Calculated properties

HISS run on an O vacancy with added S near the interface of amorphous HfO2 on amorphous In2O3, 1.0 Å into the amorphous HfO2 from interface 1 (remark: one site in one model; includes a wider rearrangement of the stack; its depth differs with its charge; the same calculation in HSE06 missed its lab check) finished: transition level above valence band of amorphous In2O3 (+6/+2) = 1.73 eV